Calculations on BaMg2AgSi [I4mm] with DFT (r2SCAN) yield a formation energy per atom of -0.32 eV per atom.

Calculations on tetragonal AlBN2 [P-4m2] (+2% biaxial strain in the (001) plane) with DFT (r2SCAN) yield a lowest ω_opt(Γ) (< 0 if imaginary) of 256.1 cm⁻¹, a mean κ_lat (T = 300 K) of 80.20 W m-1 K-1, a lattice thermal conductivity perpendicular to the c axis at 300 K of 91.90 W m-1 K-1 and a mean phonon thermal conductivity κ_ph at 300 K, excluding phonon-isotope scattering of 82.19 W m-1 K-1.

Calculations on HfV2C2 [Immm] with hybrid DFT (HSE06) yield a calculated bandgap energy of 0.00 eV.

With hybrid DFT (HSE06), we obtain for trigonal SrYPt2Zn2 [P-3m1] (remark: without LO-TO splitting) a maximum zone-center phonon frequency (no LO-TO splitting) of 200 cm⁻¹.

With DFT (r2SCAN), we obtain for tetragonal Be2SnPbP4 [I-4] a formation energy per atom of -0.19 eV per atom.

Calculations on HfZrS3Se [Pm] (-2% uniaxial strain along [001]) with DSH yield a calculated smallest valence-to-conduction band gap at the same k-point of 1.838 eV.

Calculations on YPt2Au3 [Imm2] with DFT-PBEsol yield a formation energy per atom of -0.60 eV per atom.

With BEEF-vdW, we obtain for rhombohedral MoRu4Co [R3] a density of electronic states g(E) within roughly 0.2 eV on either side of the Fermi level of 1.292 states/eV per atom.